First-principles data

With r2SCAN-D4/SMD//B3LYP-D4, we obtain for the aqueous cleavage of the Si-Ge bond of SiH2(GeH3)-GeH3 (a cluster model of SiGe) by acid hydrolysis with H3O⁺ (3 further explicit waters, etchant at 1 mol/L, direct path with no adduct) (remark: this method missed its lab check; probably too high, as the hydronium must stay beside the bond; ωB97M-V's barriers for Ge and SiGe are far above those from measured etch rates) a Δ‡G at 25 °C (greatest increase from the reactants or any preceding local minimum) of 157.6 kJ/mol and a log₁₀(k_TST/s⁻¹) per bond (25 °C, [etchant] = 1 M) of -14.8.
Calculations on Si on Zr's site in ZrN (Fm-3m) (rich limits set by the pure elements or spontaneous vacancies, ignoring other compounds) with PBEsol on r2SCAN geometries (remark: not checked against measurements) yield an E_sol(Si), Zr-rich, μ_Si = E_bulk(Si) of 4.13 eV and an E_sol(Si), N-rich, μ_Si = E_bulk(Si) of 1.16 eV.